Calculated properties

tetragonal BiAg2BaAs (P4/nmm, #129) by r2SCAN meta-GGA => minimum optical phonon frequency ω_min at the Γ point (imaginary modes negative) 31.26 cm⁻¹
monoclinic Ga2InTe3 (C2/m, #12), two-dimensional crystal, number of layers: 2 by r2SCAN+D3(BJ) => electron affinity 3.7 eV
monoclinic Ag4Pt7 (C2/m, #12) by DFT (PBEsol) => K0 213 GPa
monoclinic AuPtCa2 (P21/m, #11) by PET-MAD-S 1.6 (machine-learned potential) => volume 24 Å^3/atom
monoclinic Al6Ga2As5Sb3 (Cm, #8) by DFT-LDA => computed max. energy gap near EF 0.428 eV, computed HOMO-LUMO gap 0.428 eV
orthorhombic PdSrAs (Cmcm, #63) by HSE06 hybrid DFT => computed VBM–CBM gap 0.0 eV
Mg3ZnO4 (Cm) by MS-PBEl (remark: doubtful: it includes the strain energy of another functional's geometry) => E_f -2.3 eV atom⁻¹
orthorhombic WY3O7 (C2221, #20), N_O center (site 2 of 5), 1 out of 28 by BEEF-vdW => electronic DOS in a window of about ±0.4 eV centered on the Fermi energy 0.261 states/eV per atom
tetragonal Zn5TiHf4(101) slab (P4/mmm, #123), thickness t = 12.6 Å by HSE06 hybrid DFT => computed VBM–CBM gap 0.0 eV
tetragonal Mn3CrV4 (P4/mmm, #123) by DFT (PBEsol) => volume 12 Å^3/atom
hexagonal Y3CBi(10-10) slab (P63/mmc, #194), thickness t = 17.5 Å by r2SCAN+SOC => electronic DOS in a window of about ±0.2 eV centered on the Fermi energy 0.864 states/eV per atom
hexagonal Mg4Ca3 (P63/m, #176) by MS0 => electronic DOS in a window of about ±0.4 eV centered on the Fermi energy 0.721 states/eV per atom
tetragonal GaInP2 (P-4m2, #115), Al_Ga center (site 3 of 3), 1 out of 8 by r2SCAN meta-GGA => substitutional energy -0.4 eV
tetragonal SnAg5Mg4(110) slab (P4/mmm, #123), thickness t = 9.6 Å by DFT (PBEsol) => specific surface energy 0.8 J/m2
rhombohedral Sn4AuPd2(10-11) slab (R-3m, #166), thickness t = 11.2 Å by DFT (PBEsol) (remark: doubtful) => work function 4.3 eV
orthorhombic PtCaGe (Imm2, #44) by DFT (PBEsol) => elastic Debye temperature θD 273.7 K
Zr2Pd2Ag2InAl (P-4m2), neutral Al-on-In antisite, 32-atom cell, from the pure elements by mBEEF (remark: doubtful: it includes the strain energy of another functional's geometry) => ΔEf -0.2 eV
Ba4Ni (Fdd2), neutral Ba vacancy (14-fold site), 30-atom cell by DFT (PBEsol) => electronic DOS in a window of about ±0.4 eV centered on the Fermi energy 1.017 states/eV per atom
BaCaCuO3 (C2/m) by HSE06 hybrid DFT (remark: doubtful: it includes the strain energy of another functional's geometry) => E_f -2.0 eV atom⁻¹
beta-distrontium silicate, Ga_Si center, 1 out of 4 by PBEsol+D3 (remark: doubtful: it includes the strain energy of another functional's geometry) => substitutional energy 5.8 eV
hexagonal Y2RbCsSe4(11-20) slab (P-6m2, #187), thickness t = 8.4 Å by HSE06 hybrid DFT => ionization energy 4.8 eV
monoclinic BaLi2SiSTe2Se (Cm, #8) by r2SCAN meta-GGA => effective mass of electrons 0.40 mₑ
B8 aluminium arsenide, Ge_As center, 1 out of 36 by optPBE-vdW (remark: doubtful: it includes the strain energy of another functional's geometry) => substitutional energy 1.0 eV
orthorhombic Sc5PBi3As (Imm2, #44) by DFT (PBEsol) => volume 23 Å^3/atom